According to B2GP-PLYP-D3(BJ)//ωB97X-D3(BJ), the electron-induced cleavage of a free V(OH)3 molecule into neutral V(OH)2, the OH⁺ fragment ion and 2 outgoing electrons (remark: not checked against measurements) has a thermochemical threshold energy at 0 K of 16.78 eV.
According to PBE0-D3(BJ)//ωB97X-D3(BJ), the gas-phase dissociative ionization e⁻ + Mg(thd)2 → Mg(thd) + thd⁺ (rearranged) + 2 e⁻ (thd: 2,2,6,6-tetramethyl-3,5-heptanedionato) (remark: not checked against measurements) has a thermochemical threshold energy at 0 K of 11.47 eV.
According to CCSD(T)//ωB97X-D3(BJ), the gas-phase dissociative electron attachment e⁻ + SiH3(OtBu) → SiH3 + OtBu⁻ (remark: not checked against measurements) has a thermochemical threshold energy at 0 K of 2.91 eV.
At the r2SCAN-D4//ωB97X-D3(BJ) level, the gas-phase dissociative ionization e⁻ + SiHMe3 → SiMe3 + H⁺ + 2 e⁻ (remark: not checked against measurements) shows a thermochemical threshold energy at 0 K of 17.41 eV.
According to r2SCAN-D4//ωB97X-D3(BJ), the gas-phase electron-impact dissociative ionization InF2 + e⁻ → F⁺ + InF + 2e⁻ (remark: not checked against measurements) has a thermochemical threshold energy at 0 K of 20.28 eV.
According to B2GP-PLYP-D3(BJ)//ωB97X-D3(BJ), dissociative ionization of gaseous Ir(CO)2(NO) to Ir(CO)(NO)⁺ + CO + 2e⁻ by electron impact (remark: not checked against measurements; spin-contaminated) has a thermochemical threshold energy at 0 K of 10.88 eV.
According to ωB97M-V//ωB97X-D3(BJ), the gas-phase dissociative electron attachment e⁻ + Hf(tBu)(OMe)3 → Hf(tBu)(OMe)2⁻ + OCH3 (remark: not checked against measurements) has a thermochemical threshold energy at 0 K of 5.02 eV.
According to B2GP-PLYP-D3(BJ)//ωB97X-D3(BJ), the gas-phase DEA pathway of CF3CH2CF3 with CF3CH2⁻ as the ionic fragment and CF3 as the neutral fragment (parent molecule: 1,1,1,3,3,3-hexafluoropropane) (remark: not checked against measurements) has a thermochemical threshold energy at 0 K of 2.68 eV.